Simulation summary

* tetragonal RuIr4 in I4/m, no. 87: DFT (PBEsol) volume 14 Å³/atom